Simulation summary

elementary step CH3CH2I* → CH3CHI* + H* on the Ru(0001) surface precovered by 1.9 chd nm⁻², 1.59 nm² cell, chd: 1,3-cyclohexadiene | rev-vdW-DF2 (remark: this method missed its lab check on clean surfaces' barriers; an adsorbed state may be short-lived; only an estimate, as no saddle converged; further bonds break past the saddle; the top lies below the separated reactants or products) | reverse reaction barrier with respect to separately adsorbed products: -0.86 eV
amorphous In-Ga-Zn oxide (In:Ga:Zn = 2:1:3), O atom (bonded to 1 In and 2 Ga at 1.81 to 2.16 Å), defect-free, quenched sample 4 | LAK on r2SCAN geometries (remark: such values missed their lab check; a learned potential made the glass) | oxygen-17 quadrupolar coupling C_Q: 4.21 MHz
hydroxylated α-Al2O3(0001) (15.3 bridging OH nm⁻²), reaction O-H* + AlMe2Cl → O-AlMe2* + HCl (first ligand exchange), 1.37 nm² supercell | r2SCAN+rVV10 | Al–O interatomic distance for the new bond in the product structure: 1.80 Å
amorphous multicomponent oxide with In, Ga and Zn cations in a mole ratio of 3:2:1, O atom (bonded to 1 In, 1 Ga and 2 Zn; to 1 Ga and 2 Zn without the defect; 2.80 Å from the defect) at an O vacancy with two H 2.1 and 4.1 Å away (charge +2; as one H on metal and a hydroxyl; the missing O was bonded to 1 In and 2 Ga; the metals nearest to the vacant site are Ga at 2.4 Å, In at 2.5 Å, Ga at 2.6 Å, In at 3.2 Å and In at 3.3 Å) | r2SCAN (remark: such values missed their lab check; a learned potential made the glass) | oxygen-17 quadrupolar coupling C_Q: -1.38 MHz | quadrupole asymmetry parameter η: 0.31
Ta5N6 in P6_3/mcm, O_i migration, H2O/H2 atmosphere with 1 bar of each gas, along the fastest direction [001], extrapolated from the dilute regime assuming no compound forms | RPBE + harmonic transition-state theory on rescaled r2SCAN geometries and vibrations (remark: not checked against measurements; the real crystal is probably full of vacancies, unlike this ideal one; a lower path may have been missed) | log₁₀ of the permeability Φ (atoms m⁻¹ s⁻¹) at 100 °C: -47.7 | log₁₀ of the permeability Φ (atoms m⁻¹ s⁻¹) at 400 °C: -17.4 | log₁₀ of the permeability Φ (atoms m⁻¹ s⁻¹) at 800 °C: -3.1
4H-SiC, Si on the C site neighboring interstitial H, quasi-cubic (k) C site, total magnetic moment 1 μB for q = 0 and 0 μB for q = -1, metastable configuration for q = 0 | DD-r2SCAN (remark: one charge is never the lowest (negative U); such values missed their lab check) | Eem^vert (e⁻ capture, initial q = 0): 1.53 eV | optical ionization energy (vertical) for electron detrapping from charge -1: 2.21 eV | photon energy of vertical emission on hole capture at charge -1, if radiative: 1.30 eV | vertical photoionisation energy for hole release from charge state 0: 1.97 eV
near-interface Si dangling bond with one Si–Si and two Si–O back bonds in a stack of SiO2 on Si0.75Ge0.25(110) coherently strained to Si, 1.4 Å into the amorphous SiO2 from interface 1, total charge 0, reaction: Si• + H2S → Si-SH + H | r2SCAN (remark: one path at one site in one model; the bonds that change differ from those named; the released atom ends up bonded, not free; may include a change elsewhere in the stack; not checked against measurements) | forward activation energy: 0.20 eV | energy of the transition state relative to the final state: 1.54 eV | reaction energy (negative = exothermic): -1.33 eV
Ga3AlP4 in P-43m, La dopant on a Ga site, atomically ordered alloy, each species in equilibrium with its pure elemental phase | r2SCAN with HSE06 band edges (remark: not converged with the cell's size; not checked against measurements) | E_form (EF at midgap): 0.36 eV | energetically most favorable charge state, Fermi level halfway between VBM and CBM: 0.00 e
the reaction 7/3 Al(C2H5)3(g) + RuCl4(g) → RuAl(s) + 4/3 AlCl3(g) + 7 C2H4(g) + 7/2 H2(g) | r2SCAN+rVV10//rev-vdW-DF2 (remark: this method missed its lab check, putting depositions too far uphill) | electronic contribution to the reaction energy: -0.50 eV | ΔrG at 200 °C, pi = 1 bar for every gas: -6.59 eV | ΔrG at 300 °C, pi = 1 bar for every gas: -7.66 eV | ΔrG at 400 °C, pi = 1 bar for every gas: -8.71 eV
In-Ga-O in the amorphous phase (In:Ga at. ratio 1:2), Ga atom (bonded to 4 O; 2.60 Å from the defect) at interstitial H (charge +1; as a hydroxyl; nearest metals Ga at 2.6 Å, Ga at 2.6 Å, Ga at 2.7 Å, Ga at 3.1 Å and In at 3.3 Å) | r2SCAN (remark: not checked against measurements; a learned potential made the glass; includes a lasting rearrangement of the glass; without the cell's charged background, about 0.2 eV higher per unit of positive charge; with the core hole its sign may differ) | initial-state Ga 1s core-level binding energy shift relative to the Ga average in the defect-free film: 0.39 eV | Ga 1s BE shift (initial state only, same atom, defective minus pristine): 0.24 eV
bimolecular gas-phase exchange SnCl2 + GeH4 → SnHCl + GeH3Cl | PW6B95-D3(BJ)//ωB97X-D3(BJ) (remark: not checked against measurements) | ΔHr(T = 298 K): 85.9 kJ mol⁻¹
adsorbate-free Co(0001), surface Co atom (bonded to 9 Co, and to Cl of the adsorbate; 0.1 Å above the adsorbate-free surface's top heavy atom; one of 6 alike) beside the adsorbed product of the step TiCl3* → TiCl2* + Cl* (earlier: TiCl4 dissociates at its bond to Cl), adsorbed at a surface density of 1.19 × 10¹⁴ per cm² | r2SCAN ΔSCF on r2SCAN+rVV10 geometries (remark: its lab check passed, but had no case like this; the product may have lower forms; about the mean of a spin-split line) | ΔEB(Co 2p3/2) relative to the substrate line: -0.12 eV | initial-state contribution to the Co 2p3/2 core-level shift relative to the substrate peak: -0.13 eV | final-state term of ΔEB(Co 2p3/2) relative to the substrate peak: 0.01 eV
additional B atom in a-WSi2, in one cell, at the highest saddle of the easiest endless path, with nearby atoms Si 1.96, Si 2.03, W 2.16, W 2.28, W 2.50 Å away, without zero-point energy | PBEsol on rescaled r2SCAN geometries (remark: not checked against measurements; the glass itself settled at a site, which makes this unsure; for H in metallic glasses such barriers are mostly above the measured ones; a learned potential made the glass) | energy barrier to diffusion E_diff: 1.59 eV
gaseous Y(OEt)3, name: triethoxoyttrium | ωB97X-D3(BJ) | zero-point energy correction: 5.707 eV
H-passivated diamond(001) (2×1), reaction NH2(g) + H* → NH3(g) (abstraction by a radical) at a surface C atom, 1.01 nm² surface cell | HSE06-D3(BJ)//r2SCAN+rVV10 (remark: not checked against measurements) | adsorption energy of the reactant before it reacts (negative values mean binding): -0.14 eV | E_rxn (separated products vs. separated reactants): -0.22 eV | ΔE_rxn from the separated reactants to the adsorbed products, prior to desorption: -0.45 eV | product desorption energy: 0.23 eV
Pt in Fm-3m, close-packed step with a triangular microfacet (type B) between (111) terraces, no reconstruction, monolayer-high | LDA on rescaled PBEsol geometries (remark: not checked against measurements; fitted to a few narrow terraces) | inverse-square step repulsion constant A (A/w² contribution to the step energy per length at separation w): 1795 meV Å
Ni2Al3 in P-3m1, vacancy-mediated migration of Y, replacing nickel, with a nickel-site vacancy as its partner | PBEsol on r2SCAN geometries (remark: not checked against measurements; the host rearranges differently round the pair and the lone vacancy; in the lowest pair an atom of Al has filled the Ni vacancy and left its own site empty) | vacancy–solute binding energy, positive for attraction: 1.45 eV
TiAlN2 in I4_1/amd, V_Al–I complex, I next to 6 N and 1 Ti, one Ti atom moved from its own site to a site of Al, including the vacancy's formation, I taken from HI with release of H2, removed Al referred to the pure element | r2SCAN+rVV10 on rescaled r2SCAN geometries (remark: not checked against measurements) | solution energy without ZPE correction: 11.37 eV | ZPE-corrected solution energy (ZPE from r2SCAN): 11.39 eV
Nb in Im-3m, Pd migration by the interstitial mechanism | RPBE on r2SCAN geometries (remark: the same calculation in r2SCAN missed its lab check) | highest transition-state energy, with the substitutional dopant as the zero of energy: 3.49 eV
ferroelectric LiNbO3 in R3c, Ir on Li's site | DD-RSH-CAM | Ir–O nearest-neighbour bond length for charge +3: 1.95 Å | distance of the Ir atom from the lattice site, charge +3: 0.25 Å | Ir–O nearest-neighbour bond length for charge +2: 2.02 Å | distance of the Ir atom from the lattice site, charge +2: 0.29 Å | Ir–O nearest-neighbour bond length for charge -2: 1.99 Å | distance of the Ir atom from the lattice site, charge -2: 0.98 Å
reaction Rh(hfac)(CO)2* + H* → Rh(CO)2* + Hhfac* on Rh(111) precovered with 7.6 H per nm², 1.57 nm² cell, Hhfac: hexafluoroacetylacetone (enol), hfac: hexafluoroacetylacetonate | rev-vdW-DF2 (remark: this method missed its lab check on clean surfaces' barriers; the barrier may be too low, as DFT didn't follow the whole path; DFT didn't follow the whole path) | activation energy Ea (reference: reactants adsorbed separately): 1.09 eV
amorphous HfO2 with a surface OH density of 6.7 nm⁻², F atom (in CHF2; bonded to C) of reacted CF2 (turned into CHF2 (with H from the slab, on Hf and O)), adsorbed at a surface density of 0.84 × 10¹⁴ per cm² | HSE06 ΔSCF on r2SCAN+rVV10 geometries (remark: not checked against measurements; one small patch, and a learned potential made the glass; other products may be lower) | F 1s core-level shift (CLS) from the line of F bound to C in gas-phase CF2: -3.99 eV
reaction HfCpCl2* → HfCl2* + (Cp)* on Hf/N-terminated HfN(100) | harmonic transition-state theory on optB88-vdW//rev-vdW-DF2 (remark: the same calculation in rev-vdW-DF2 missed its lab check on barriers; a much lower path may exist; DFT didn't follow the whole path) | log10 of the rate constant of the forward reaction in s⁻¹ at 200 °C: -0.2 | log10 of the rate constant of the forward reaction in s⁻¹ at 300 °C: 2.1 | log10 of the rate constant of the forward reaction in s⁻¹ at 400 °C: 3.6 | log10 of the reverse reaction rate per site in s⁻¹ at unit coverages and 300 °C: 3.5
W_Zn point defect close to the interface of amorphous HfO2 on amorphous InGaZn4O7, depth in a-HfO2 = 0.3 Å, relative to interface 1 | TASK (remark: one site in one model; one charge is only metastable; includes a wider rearrangement of the stack; the same calculation in HSE06 missed its lab check) | +4/+3 CTL referenced to the VBM of amorphous InGaZn4O7: 2.34 eV | +3/+2 CTL referenced to the VBM of amorphous InGaZn4O7: 2.88 eV
CuAl2 in I4/mcm, decohesion between adjacent (110) planes, C16 structure, cleaved between planes 1.35 Å apart, 1 Al per surface cell in the outer layer of one face and 2 Al per cell on the other | r2SCAN | traction at a rigid opening displacement of 0.15 Å: 10.0 GPa | traction at a rigid opening displacement of 0.3 Å: 15.2 GPa | traction at a rigid opening displacement of 0.45 Å: 16.9 GPa | traction at a rigid opening displacement of 0.52 Å: 17.0 GPa | traction at a rigid opening displacement of 0.6 Å: 16.9 GPa | traction at a rigid opening displacement of 0.8 Å: 15.6 GPa
amorphous SiO2 surface with 4.1 OH groups per nm², band of the Si-O stretch of O bonded to Hf and Si (mixed with the Hf-O stretch of O bonded to Hf and Si; one mode per cell) at the reacting site before the step O-H* + O-HfI3* → (O)2HfI2* + HI (earlier: HfI4 binds at O-H and loses I as HI), cell area 1.5 nm² | r2SCAN+rVV10 (remark: one small patch, and a learned potential made the glass) | average length of the bonds undergoing the stretching vibration: 1.594 Å | Cartesian IFC between the bonded atoms in the bond direction: 27.7 eV/Å² | band composition (share of the assigned motion): 60 %
amorphous multicomponent oxide with In, Ga and Zn cations in a mole ratio of 1:4:1, In atom (bonded to 5 O; 3.36 Å from the defect) at interstitial H (charge -1; as a hydroxyl; nearest metals Zn at 2.4 Å, Ga at 2.5 Å, Zn at 2.6 Å, Ga at 2.6 Å and In at 3.1 Å) | r2SCAN (remark: not checked against measurements; a learned potential made the glass; metals trap two of the electrons, and in HSE06 such forms are almost never as stable as charge +1; includes a lasting rearrangement of the glass; without the cell's charged background, about 0.2 eV higher per unit of positive charge; with the core hole its sign may differ) | initial-state In 1s core-level binding energy shift relative to the In average in the defect-free film: -0.41 eV | In 1s BE shift (initial state only, same atom, defective minus pristine): -0.05 eV
a single Zn adatom at a B step (with a triangular microfacet) of Al(111) | transition-state theory on RPBE with r2SCAN+rVV10's prefactor (remark: the same calculation in r2SCAN+rVV10 missed its lab check on barriers) | ledge-diffusion hop rate per path along the step bottom at 25 °C: 4.5e+08 s⁻¹ | ledge-diffusion hop rate per path along the step bottom at 100 °C: 2.6e+09 s⁻¹ | ledge-diffusion hop rate per path along the step bottom at 250 °C: 1.9e+10 s⁻¹ | ledge-diffusion hop rate per path along the step bottom at 400 °C: 5.6e+10 s⁻¹
Ga dangling bond with three N back-bonds and added OH near the Si3N4 interface on the polar faces of GaN, at a depth of 0.6 Å in GaN, measured from interface 1 between its Ga face (0001) and Si3N4 | r2SCAN (remark: one site in one model; shallow levels aren't counted; a lower structure may be missing; its depth differs with its charge) | charge state stable throughout the band gap of GaN: 0.00 e
diamond-cubic Ge in Fd-3m, Si on Ge's site next to interstitial H, at the measured lattice, charge 0, spin 1/2, about C3v symmetry, nucleus: Ge with 4 Ge at 2.44 to 2.45 Å, 8.41 Å from the atom with the most spin, mean of 3 alike | PBEsol on HSE06 geometries (remark: this charge is never the stable one; probably depends on the cell's size; the isotropic part lacks core polarization) | ⁷³Ge isotropic HF parameter a: -13.0 MHz | uniaxial part (A∥ − A_iso)/2 of the Ge-73 hyperfine tensor: -0.11 MHz
bare NiAl(110), ordered monolayer of the sulfonic acid C4H10O3S (R-SO3H → RSO3* + ½ H2, R = butyl), 4.33 molecules per nm², 1 per cell | r2SCAN+rVV10 on rev-vdW-DF2 geometries (remark: this kind of calculation missed its lab check; such changes were mostly too negative) | ΔΦ: -1.48 eV
BP in F-43m, interstitial Li at the coherent twin boundary on (111), a rotation twin, charge +1, relative to its lowest site in the bulk on the polar fault's lower-energy side | PBEsol on rescaled r2SCAN geometries (VASP) (remark: not checked against measurements; uncertain by about 0.005 eV from the potential step across the fault) | site energy at 0.1 Å from the fault center toward the anion face, next to 3 B and 3 P: -0.002 eV